We ran DFT-LDA on HfN2W (P-6m2) and found that its density of states within about 0.2 eV of the Fermi energy is 0.170 states/eV per atom, its Fermi velocity averaged over the Fermi surface is 2.686 10⁵ m/s, its modulus of rigidity (Hill average) is 220.8 GPa, its Young's modulus (Voigt–Reuss–Hill average) is 546.4 GPa, its elastic constant C11 is 630.4 GPa and its elastic constant C12 is 211.8 GPa.